NiAl in Pm-3m, free-standing 0.74 nm thick (111) film, 9 atomic layers, both faces Al-terminated, with 7.1 N atoms/nm² adsorbed in an ordered layer on the top face by RPBE on rescaled r2SCAN geometries (remark: not checked against measurements) => energy of adsorption per nitrogen atom from 1/2 N₂, negative when bound, neglecting zero-point vibrations 0.14 eV
Ru in P63/mmc, free-standing 2.99 nm thick (0001) film, 14 atomic layers, with 7.9 N atoms/nm² adsorbed in an ordered layer on the top face by RPBE on rescaled r2SCAN geometries (remark: not checked against measurements) => energy of adsorption per nitrogen atom from 1/2 N₂, negative when bound, neglecting zero-point vibrations -0.29 eV
RuAl in Pm-3m, free-standing 1.12 nm thick (111) film, 13 atomic layers, both faces Al-terminated, with 6.5 N atoms/nm² adsorbed in an ordered layer on the top face by PBEsol on rescaled r2SCAN geometries (remark: not checked against measurements) => energy of adsorption per nitrogen atom from 1/2 N₂, negative when bound, neglecting zero-point vibrations -0.13 eV
titanium disilicide in #70, free-standing (001) slab, 1.07 nm thick,, with a the shortest axis and c the longest, 5 atomic layers, with 5.1 N atoms/nm² adsorbed in an ordered layer on the top face by RPBE on rescaled r2SCAN geometries (remark: not checked against measurements) => energy of adsorption per nitrogen atom from 1/2 N₂, negative when bound, neglecting zero-point vibrations -1.04 eV